Computed values

Q: What does HSE06 give for Na8Li(CN2)3(N3)3 [P4/mmm]?
A: The calculated band gap is 4.11 eV.

Task: estimate the HSE06 result for BaPb14Ti16SnO48 [P4mm].
Answer: calculated band gap 2.55 eV

Q: What does full matrix elements in PBEsol, on HSE06's bands give for zinc-blende BP?
A: The hole mobility from full matrix elements is 1100 cm²/(V s).

Q: What does r²SCAN give for tetragonal CaCu9Zn4 [I4/mcm]?
A: The energy of formation is -0.12 eV per atom.